Simulation summary

We ran LDA on a (100)-oriented surface of SnSi₂CGe₂ (space group No. 44) (5.6 Å film) and found that its average nearest-neighbor distance is 2.079 angstrom, its slab thickness between the outermost nuclei is 4.559 angstrom and its min. internuclear distance is 1.767 angstrom.

We ran PBE on the (001) surface of Zr2TiC3 (space group Immm) (9.7 Å film) and found that its average nearest-neighbor distance is 2.183 angstrom, its slab thickness between the outermost nuclei is 7.879 angstrom and its min. internuclear distance is 2.118 angstrom.